Computed values

Task: estimate the GGA-PBEsol result for the (11-20) surface of TiPtGa [P63/mmc] (8.7 Å film).
Answer: mean density of states in a window of roughly ±0.2 eV centred on E_F 0.829 states/eV per atom

Task: estimate the GFN1-xTB (tight binding) result for TaMo4S10 [Cm].
Answer: mean density of states in a window of roughly ±0.4 eV centred on E_F 0.512 states/eV per atom

Q: What does GGA-PBEsol give for a (110)-cut slab of Rh8Pt (t_film ≈ 11 Å, surface ∥ parent {100}_cubic, outermost Rh → Au)?
A: The WF is 5.4 eV.

Task: estimate the GGA-PBEsol result for Au_Mg in ordered Mg0.25Zn0.75S [I-42m] (substitution level 1/4) (remark: doubtful).
Answer: total spin moment per cell 0.329 μB and highest spin moment of any atom 0.083 μB

Q: What does GGA-PBEsol give for the (110) surface of Co2Ni2GeSi3 [Fmm2] (11.0 Å film)?
A: The WF is 4.9 eV.

Q: What does DFT-LDA give for Rh2NiInB [P4/mmm]?
A: The mean density of states in a window of roughly ±0.4 eV centred on E_F is 0.402 states/eV per atom.

Task: estimate the PET-OMat-S (machine-learned potential) result for Si_Sn in SrSnGeO5 [C2/c] (substitution level 1/4).
Answer: substitutional energy -2.1 eV

Q: What does WC give for ordered Mn2Ga0.5Al2.5(100) surface [C2/m] (11.8 Å slab)?
A: The WF is 4.3 eV.

Q: What does HSE06 hybrid DFT give for Ba2SbSnP [P21/m]?
A: The calculated lowest direct bandgap is 0.890 eV.

Q: What does PBEsol+DMFT give for Ta2WMoN4 [P2/m]?
A: The largest long-lived d-shell local moment in the paramagnetic state is 0.125 μB and the highest instantaneous on-site magnetic moment of the d electrons is 1.637 μB.

Task: estimate the BEEF-vdW result for ZrTiMoCu [F-43m].
Answer: mean density of states in a window of roughly ±0.4 eV centred on E_F 0.809 states/eV per atom

Q: What does r2SCAN+rVV10 give for Bi3SbGa2Te9 [Cm]?
A: The a is 22.09 Å, the unit-cell parameter b is 4.260 Å, the unit cell dimension c is 11.64 Å, the density ρ is 6.744 g/cc, the mean nearest-neighbor separation is 2.862 Å and the angle β between the conventional lattice vectors a and c is 113.7 deg.